CdCu4S8Sn2Zn in P-42m, #111, migration of the Cu vacancy, ion charge: 1, path: the easiest by HSE06 on a learned potential's paths => migration energy barrier 1.06 eV
zircon-type ZrSiO4, interstitial Br (Br_i) diffusion, singly positive by r²SCAN => barrier to migration in the [0 0 1] direction 0.37 eV, upper bound on the 3D migration barrier 1.07 eV
ordered zinc-blende Si0.5Ge0.5, interstitial Zr (Zr_i) diffusion, net charge 0, unpaired electrons: 2 by r²SCAN => barrier to long-range migration in three dimensions 2.09 eV
β-gallium oxide, interstitial Pt (Pt_i) diffusion, doubly positive by HSE06 => barrier to migration in the [0 1 0] direction 1.43 eV
diamond-cubic germanium, interstitial H (H_i) diffusion, singly negative by RPA+ on r2SCAN's orbitals => E_mig for diffusion in three dimensions 0.62 eV
AlN, C migration by the vacancy mechanism, wurtzite, on N's site, paired with a vacancy of N, charge 0 by HSE06 (remark: this method missed its lab check) => energy barrier for diffusion within the (0 0 1) plane 5.00 eV
3R-tungsten disulfide, interstitial S (S_i) diffusion, path: the easiest by r2SCAN+rVV10 on a learned potential's paths => migration energy barrier 0.06 eV
GaSb in F-43m, F migration by the interstitial mechanism, zinc-blende, charge -1 by r²SCAN => barrier to long-range migration in three dimensions 0.68 eV
wurtzite gallium nitride, interstitial Mn (Mn_i) diffusion, doubly positive, unpaired electrons: 5 by HSE06 => migration energy barrier E_m parallel to the (0 0 1) plane 1.48 eV
Zn8TeSe7 in F-43m, Zn migration by the vacancy mechanism, charge: 2, path: the easiest by HSE06 on a learned potential's paths => migration energy barrier 1.20 eV
zircon-type hafnium silicate, interstitial Br (Br_i) diffusion, singly positive by r²SCAN => barrier to migration in the [0 0 1] direction 0.30 eV, upper bound on the 3D migration barrier 0.96 eV
β-silicon nitride, interstitial Al (Al_i) diffusion, triply positive by RPA+ on HSE06's orbitals (remark: this method missed its lab check) => ΔE_m ([0 0 1] direction) 0.27 eV
NiAs-type scandium monotelluride in P63/mmc, #194, interstitial Sc (Sc_i) diffusion, path: the easiest by r2SCAN+rVV10 on a learned potential's paths => migration energy barrier 0.98 eV
alpha-rhombohedral boron, migration of the B vacancy, path: the easiest by HSE06 on a learned potential's paths => migration energy barrier 1.71 eV
rutile germanium dioxide, interstitial Ar (Ar_i) diffusion, net charge 0 by RPA+ on HSE06's orbitals (remark: this method missed its lab check) => ΔE_m ([0 0 1] direction) 0.17 eV
low-temperature orthorhombic La2NiO4, migration of the Ni vacancy, ion charge: 2, path: the easiest by HSE06 on a learned potential's paths => migration energy barrier 4.14 eV